First-principles data

## tetragonal strontium titanium trioxide, Ag replacing Ti (Ag_Ti), charge 0, spin 1/2, about C1 symmetry
r²SCAN on HSE06 geometries results
remark: this charge is never the stable one; some of the distortion may be the host's own
net spin on all the Ag atoms: 0.36 electrons
net spin on all the O atoms: 0.58 electrons
net spin on all the Sr atoms: -0.01 electrons
net spin on all the Ti atoms: 0.07 electrons

## gaseous TeMe(OSiMe3), name: methyl(trimethylsiloxo)tellurium
ωB97M-V without VV10//ωB97X-D3(BJ) results
dipole moment: 1.40 D

## copper (Cu) (Fm3̄m), Ni_Cu-H_i pair, 108-site supercell, 1.55 Å apart, sharing 3 host neighbours, H beside 3 Cu
DFT (r2SCAN) results
remark: not checked against measurements
binding energy (positive if they attract): 0.026 eV

## gaseous SnF(OH)3, name: fluorotrihydroxotin
G0W0@ωB97X-D3(BJ)//ωB97X-D3(BJ) results
remark: not checked against measurements
binding energy of occupied level 2 (counted from the highest, with levels of like energy grouped): 12.8 eV
binding energy of occupied level 3 (counted from the highest, with levels of like energy grouped): 13.3 eV
binding energy of occupied level 4 (counted from the highest, with levels of like energy grouped): 14.0 eV
binding energy of occupied level 5 (counted from the highest, with levels of like energy grouped): 14.9 eV
binding energy of occupied level 6 (counted from the highest, with levels of like energy grouped): 16.2 eV
binding energy of occupied level 7 (counted from the highest, with levels of like energy grouped): 17.3 eV

## elementary step RhF₆* → RhF₅* + F* on CO-covered Rh(111) with 7.9 preadsorbed CO per nm², 1.01 nm² cell
harmonic transition-state theory on rev-vdW-DF2 results
remark: this method missed its lab check on clean surfaces' barriers; any barrier to entering the layer is left out; may be too fast, as any rise to the separated fragments isn't counted
log10 of the reaction probability per collision from the gas (300 °C, if the layer doesn't block it): 0.0

## hexagonal lanthanum sesquioxide, Cr replacing La (Cr_La), net spin 1 μB at charge +2 and 2 μB at charge +1
DFT (r2SCAN) results
remark: the host also self-traps holes; such barriers missed their lab check, and real ones can be far lower
classical capture barrier from the configuration-coordinate curves (hole capture at charge +1): 0.00 eV
Marcus capture barrier (hole capture at charge +1): 0.00 eV

## amorphous Ga-Zn oxide (Ga:Zn = 5:1), O atom (bonded to 2 Ga and 1 Zn at 1.81 to 2.07 Å), defect-free, quenched sample 8
HSE06 on r²SCAN geometries results
remark: such values missed their lab check; a learned potential made the glass
quadrupole coupling C_Q of ¹⁷O: 5.04 MHz

## pristine monoclinic HfO₂(1̄11), surface Hf atom (bonded to 6 O, and to N of the adsorbate; 1.4 Å below the adsorbate-free surface's top heavy atom) beside intact adsorbed trisilylamine, coverage 0.76 per nm²
r²SCAN ΔSCF on r²SCAN+rVV10 geometries results
remark: its lab check passed, but had no case like this; its calibration, in a metal, may not carry over; at best metastable, as a reacted form is lower; less sure for a transition metal in a compound
core-level Hf 4f7/2 binding energy (from the vacuum level of the adsorbate-free surface, calibrated to one measured line): 21.58 eV